a-SiO2 with a surface OH coverage of 4.1 per nm², reaction O-[C5H15N2Si]* + HfCl4 → O-HfCl3* + [C5H15N2Si]Cl at a full inhibitor layer of tris(dimethylamino)(methyl)silane (bound by SiMe(NMe2)3 + H* → SiC5H15N2* + C2H7N; 1.4 per nm²), less one molecule per cell,, 1.45 nm² supercell
functional: r²SCAN+rVV10
remark: one patch of a glass that a learned potential made; the slab has a lower form
atoms-in-molecules (AIM) charge of the reacting O atom at the transition state: -1.61 e
atoms-in-molecules (AIM) charge of the reacting Si atom at the transition state: 3.06 e
atoms-in-molecules (AIM) charge of the reacting Hf atom at the transition state: 2.50 e
atoms-in-molecules (AIM) charge of the reacting Cl atom at the transition state: -0.71 e

Ga2O3 with an amorphous structure, O atom (bonded to 3 Ga at 1.80 to 2.04 Å), non-defective cell, melt-quench realization 3
functional: HSE06 on r²SCAN geometries
remark: such values missed their lab check; a learned potential made the glass
nuclear quadrupole coupling constant C_Q of ¹⁷O: 5.75 MHz

formation of cyclo[CCHCHCHCH]* and H* from a chemisorbed Cp ligand on Mo(111)
functional: harmonic transition-state theory on optB88-vdW//rev-vdW-DF2
remark: the same calculation in rev-vdW-DF2 missed its lab check on barriers
log10 of the forward rate constant in s⁻¹ at 200 °C: 3.1
log10 of the forward rate constant in s⁻¹ at 300 °C: 4.8
log10 of the forward rate constant in s⁻¹ at 400 °C: 5.9
log10(k_rev/s⁻¹) at 300 °C, per site at unit coverages: 3.8

β-Si3N4 (No. 176), Zr replacing Si, total magnetic moment 0 μB for q = 0 and 1 μB for q = -1
functional: HISS + one-dimensional multiphonon theory with HSE06 coupling
remark: such values missed their lab check badly, and real capture can be far faster
electron capture cross section by direct multiphonon emission at 300 K for the defect in charge state 0: 5.4e-16 cm²

He–As pair (neutral atoms, isolated), pair energy minus the sum of the isolated-atom energies, lowest state found
functional: scalar-relativistic PBE0
remark: not checked against measurements
energy relative to the separated atoms at R = 2.2 Å: 0.523 eV
energy relative to the separated atoms at R = 2.4 Å: 0.282 eV
energy relative to the separated atoms at R = 2.6 Å: 0.150 eV
energy relative to the separated atoms at R = 2.8 Å: 0.078 eV
energy relative to the separated atoms at R = 3 Å: 0.039 eV

the gas-phase silylation MoF5 + SiH4 → Mo(SiH3)F4 + HF
functional: ωB97M-V//ωB97X-D3(BJ)
remark: not checked against measurements
enthalpy of the doublet transition state relative to the separated reactants at 298 K: 138.9 kJ mol⁻¹

a free-standing (211) film of 2 cation layers cut from antipolar orthorhombic (Pbca) HfO2, indexed on a 10.0 × 5.2 × 5.0 Å cell, bare
functional: one-shot HSE06 on r²SCAN+rVV10 orbitals and geometries
remark: not checked against measurements
surface energy γ (mean of both faces): 1.2 J/m²
ΔE_tot w.r.t. the bulk P21/c phase: 922.3 meV per cation
ΔE_bulk of the parent phase relative to the m-phase (P21/c): 56.9 meV per cation

bixbyite In2O3, Sc replacing In, charge +1, spin 1/2, on the In site with 6 O at a mean 2.19 Å, about C1 symmetry, nucleus: In with 5 O at 2.08 to 2.19 Å, 2.52 Å from the atom with the most spin
functional: PBEsol on HSE06 geometries
indium-115 quadrupole coupling constant eQV_zz/h: -114 MHz
N↑ − N↓ in the atom's Voronoi cell: -0.001 electrons

Si in place of one Al atom in the top plane of the Al-terminated Al3Ta(110) surface
functional: BEEF-vdW on rescaled rev-vdW-DF2 geometries
remark: the same calculation in rev-vdW-DF2 missed its lab check on pure metals
E_sub (Si replacing Al, solid Si and Al as references): 0.05 eV
ΔE_seg (this site minus the equivalent site at 5.3 Å depth): -0.24 eV

orthorhombic Ta3N5 (No. 63), Mo replacing Ta, Wyckoff position 8f, coordinated by 6 N at 2.09 Å on average
functional: DD-RSH-CAM
remark: less sure for a partly filled d or f shell
(+/0) thermodynamic transition level above the valence band edge: 1.67 eV
donor ionization energy (+/0): 0.63 eV
acceptor ionization energy (0/-): 1.93 eV
(0/-) thermodynamic transition level below the conduction band edge: 0.37 eV

one N atom replacing one O atom in a-InGaZnO4 at a reduced density of 5.24 g/cm³, oxygen site, original nearest neighbors: Ga 1.82 Å, Zn 1.90 Å, In 2.11 Å
functional: HSE
remark: a learned potential made the glass; not checked against measurements, and a related check on crystals missed; one site in one model; includes a lasting rearrangement of the glass
O vacancy filling energy relative to ½N2 (q = 0 empty, q = -1 filled, EF at the CBM, negative if exothermic): 0.26 eV
O vacancy filling energy relative to ½N2 (q = +2 empty, q = -1 filled, EF at the CBM, negative if exothermic): -0.70 eV

bare Si0.5Ge0.5(100), with buckled dimers (p(2×2)), SiH3Cl adsorbed, 1.22 nm² cell
functional: optB88-vdW//r²SCAN+rVV10
remark: not checked against measurements; one random arrangement of the alloy
adsorption energy of the intact molecule, negative when bound: -0.49 eV

gas-phase reaction Ti(C5Me5)(OtBu)3 → Ti(C5Me5)(OtBu)2 + OtBu
functional: ωB97M(2)//PBE0-D3(BJ)
remark: not checked against measurements
bond dissociation enthalpy at 298 K: 373.9 kJ mol⁻¹

L12 ScPt3, r2SCAN-optimized geometry
functional: LAK
Fermi velocity averaged over the Fermi surface: 5.17 ×10⁵ m/s

zinc blende GaAs, Au replacing Ga
functional: r²SCAN with HSE06 band edges
remark: a lower state may be missing
upper limit of the stable charge-state range: 0.00 e

gaseous SiMe3(StBu), name: (tert-butanethiolato)trimethylsilane
functional: ωB97M-V without VV10//ωB97X-D3(BJ)
remark: not checked against measurements
mean electronic polarisability at zero frequency: 20.3 Å^3